Computed values

GaN (gallium mononitride), Ca_Ga–Ca_Ga pair, charge -1, spin 1/2, about Cs symmetry by HSE -> N↑ − N↓ summed over all Ca atoms 0.05 electrons, N↑ − N↓ summed over all Ga atoms -0.01 electrons, N↑ − N↓ summed over all N atoms 0.96 electrons
AlN (aluminium nitride), H_i–Be_Al pair, net spin 1 μB at charge -1 and 0 μB at charge -2 by HISS (remark: one charge is never the lowest (negative U); the pair isn't bound at some charges; such values missed their lab check) -> lattice relaxation energy in charge state -1, starting from the relaxed structure of charge state -2 1.42 eV, Huang–Rhys factor in charge state -1, starting from the geometry of charge state -2 20, effective phonon energy ħΩ in charge state -1, along the -1/-2 configuration coordinate 68 meV, lattice relaxation energy in charge state -2, starting from the relaxed structure of charge state -1 1.79 eV, Huang–Rhys factor in charge state -2, starting from the geometry of charge state -1 22, effective phonon energy ħΩ in charge state -2, along the -1/-2 configuration coordinate 79 meV